[harmonic transition-state theory on r2SCAN+rVV10//rev-vdW-DF2] Ir(100) surface reaction IrO(hfac)* → Ir(hfac)* + O*, hfac: hexafluoroacetylacetonate (remark: the same calculation in rev-vdW-DF2 missed its lab check on barriers; the barrier may be far too high, as the path may not begin at the reactant's lowest pose): base-10 logarithm of the forward reaction rate constant in s⁻¹ at 200 °C = 5.5, base-10 logarithm of the forward reaction rate constant in s⁻¹ at 300 °C = 6.8, base-10 logarithm of the forward reaction rate constant in s⁻¹ at 400 °C = 7.6, log10(k_rev/s⁻¹) at 300 °C, per site at unit coverages = 5.6
[harmonic transition-state theory on optB88-vdW//rev-vdW-DF2] H transfer from adsorbed HCOOH to the surface, leaving adsorbed HCOO, on Rh(211) already bearing 1.7 MeCp ligands per square nanometer, 1.78 nm² surface supercell (remark: the same calculation in rev-vdW-DF2 missed its lab check on clean surfaces' barriers; the layer has a lower arrangement that the search missed): base-10 logarithm of the forward reaction rate constant in s⁻¹ at 200 °C = 11.9, base-10 logarithm of the forward reaction rate constant in s⁻¹ at 300 °C = 12.1, base-10 logarithm of the forward reaction rate constant in s⁻¹ at 400 °C = 12.3, log10(k_rev/s⁻¹) at 300 °C, per site at unit coverages = 3.0
[harmonic transition-state theory on optB88-vdW//rev-vdW-DF2] loss of one H atom from adsorbed CH₃OH to the Ru(0001) surface, leaving CH₃O* and H*, at a CH₂CHCH₂ precoverage of 2.9 per nm², 1.02 nm² surface supercell (remark: the same calculation in rev-vdW-DF2 missed its lab check on clean surfaces' barriers): base-10 logarithm of the forward reaction rate constant in s⁻¹ at 200 °C = 6.6, base-10 logarithm of the forward reaction rate constant in s⁻¹ at 300 °C = 7.4, base-10 logarithm of the forward reaction rate constant in s⁻¹ at 400 °C = 7.9, log10(k_rev/s⁻¹) at 300 °C, per site at unit coverages = 2.9